According to PBEsol, a neutral titanium antisite on the zirconium site (TiZr) (site 3 of 3) in Ti$_{3}$Zr$_{5}$N$_{8}$ (space group P2/m, monoclinic) (supercell size: 32 atoms, reference: pure elements) has a formation enthalpy of 0.26 eV. According to r2SCAN, a neutral iron antisite on the cobalt site (FeCo) (8-fold site) in Co$_{3}$Fe$_{2}$ (space group I4/mmm, tetragonal) (25-atom host supercell, Fe-rich regime) (remark: doubtful: it includes the strain energy of another functional's geometry) has a formation enthalpy of 0.09 eV. At the PBEsol level, a neutral tin vacancy (VSn) in SnGa$_{2}$La$_{2}$ (space group P4/mbm, tetragonal) (supercell size: 30 atoms, reference: pure elements) shows a formation enthalpy of 2.65 eV. According to BEEF-vdW, a neutral iron antisite on the zinc site (FeZn) (next to 4 Ni and 8 Zn) in Zn$_{2}$NiFe (space group P4mm, tetragonal) (supercell size: 32 atoms, reference: pure elements) (remark: doubtful: it includes the strain energy of another functional's geometry) has a formation enthalpy of 0.35 eV. According to r2SCAN, a neutral barium vacancy (VBa) (9-fold site) in Ti$_{2}$Ba$_{3}$S$_{7}$ (space group I4/mmm, tetragonal) (supercell size: 24 atoms, reference: pure elements) (remark: doubtful: the cell's symmetry or starting geometry may have kept it from a lower structure) has a formation enthalpy of 7.25 eV. At the r2SCAN level, a neutral cadmium antisite on the zinc site (CdZn) in ZnCd$_{3}$Te$_{4}$ (space group Pm, monoclinic) (supercell size: 32 atoms, reference: pure elements) shows a formation enthalpy of -0.09 eV. According to PBEsol, a neutral C interstitial in NiCO3 (space group R-3c) (40-atom cell, from the pure elements) (remark: not the ground state; doubtful: the cell isn't fully relaxed) has a formation enthalpy of 4.31 eV. According to r2SCAN+SOC, a neutral magnesium interstitial (Mg$_{i}$) in Zn$_{3}$MgSeTe$_{3}$ (space group Pmm2, orthorhombic) (supercell size: 32 atoms, reference: pure elements) (remark: doubtful: it includes the strain energy of another functional's geometry) has a formation enthalpy of 1.04 eV. At the MACE-MPA-0 (machine-learned potential) level, a neutral zirconium antisite on the ruthenium site (ZrRu) in SnRu$_{2}$Zr (space group P4/mmm, tetragonal) (supercell size: 32 atoms, reference: pure elements) shows a formation enthalpy of 1.27 eV. At the PET-OMat-S (machine-learned potential) level, a neutral silicon antisite on the gallium site (SiGa) in GaTa$_{5}$Si$_{2}$ (space group I4/mcm, tetragonal) (supercell size: 32 atoms, reference: pure elements) shows a formation enthalpy of -0.76 eV. According to r2SCAN, a neutral As-on-Sb antisite in In3As2Sb (space group P63mc) (36-atom cell, from the pure elements) has a formation enthalpy of -0.44 eV. At the PBEsol level, a neutral molybdenum vacancy (VMo) in MoTiN$_{2}$ (space group P6$_{3}$/mmc, hexagonal) (supercell size: 32 atoms, reference: pure elements) shows a formation enthalpy of 3.09 eV.